LaCoSb2 (P4/nmm), (100) surface, ending in LaCoSb2 over LaCoSb2 / r²SCAN / directionally averaged tensile surface stress: 0.5 N/m